We ran HISS + transition-state theory with r2SCAN prefactors on an O vacancy in amorphous InGaZnO4 of low density (4.75 g/cm³) (168-atom sample no. 6) (remark: a learned potential made the glass; not checked against measurements) and found that its base-10 logarithm of the defect diffusivity in cm²/s at 100 °C, Fermi energy at the conduction band edge, with trapping at charge 0 is -36.6, its base-10 logarithm of the defect diffusivity in cm²/s at 200 °C, Fermi energy at the conduction band edge, with trapping at charge 0 is -29.0, its base-10 logarithm of the defect diffusivity in cm²/s at 300 °C, Fermi energy at the conduction band edge, with trapping at charge 0 is -24.1 and its base-10 logarithm of the defect diffusivity in cm²/s at 400 °C, Fermi energy at the conduction band edge, with trapping at charge 0 is -20.6.